Simulation summary

crystal & system & theory & minimum Ga–In distance reached in the cell [angstrom] & shortest In-In interatomic distance in the supercell during the trajectory [angstrom] \\
\hline
GaInAs$_2$ & Ga PKA, CuAu-ordered ZB, knock-on atom with 4 As neighbours, 144-atom box at 0 K, recoil direction [0.32 -1 -0.62], 23° off the nearest bond, undeflected path passing 1.0 Å from the As atom 2.3 Å ahead, single 24.8 eV recoil run & r²SCAN molecular dynamics & 2.09 & 2.33 \\